Computed values

optB88-vdW//rev-vdW-DF2 gives the reaction N2* → 2 N* on Cu(111) (remark: the same calculation in rev-vdW-DF2 missed its lab check) an activation barrier from the adsorbed reactant of 3.90 eV and an energy of the transition state relative to the gas-phase reactant of 3.80 eV.
optB88-vdW//rev-vdW-DF2 predicts that CH₃Cl* → CH₃* + Cl* on Co(0001) (remark: the same calculation in rev-vdW-DF2 missed its lab check) has an activation barrier from the adsorbed reactant of 0.49 eV and an energy of the transition state relative to the gas-phase reactant of -0.02 eV.